Calculated properties

1. a-AlNO (atomic ratio Al:N:O = 42.9:14.3:42.9), O-on-N antisite, site-averaged: HSE06 hybrid DFT (remark: this method missed its lab check in oxides; a learned potential made the glass; only 1 of 6 sites gave a value) vertical charge transition level above the VBM, charge -1 to 0 2.29 eV, E_C − E_t, vertical transition -1 → 0 2.48 eV
2. a-Hf-Si-O-N (cation ratio Hf:Si = 62:38, N/(N+O) = 0.11): r2SCAN+rVV10 (remark: a learned potential made the glass; this method failed its lab check; its conductivities tend to be low) κ_AF at 300 K 0.673 W/m·K, α(300 K) 0.301 mm²/s